Computed values

formula  space group  functional  calculated band-gap energy [eV]
calcium orthotellurate  R$\bar{3}$, No. 148  LDA  3.65